We ran r²SCAN on intermetallic Y<sub>3</sub>PdAu (space group Pmc2<sub>1</sub>, No. 26) and found that its net magnetization is 0.00 μB per atom.
We ran r2SCANh on Ag<sub>8</sub>Cu<sub>7</sub>Al<sub>16</sub>RhS<sub>32</sub> (space group P-42m, No. 111) and found that its net magnetization is 0.03 μB per atom.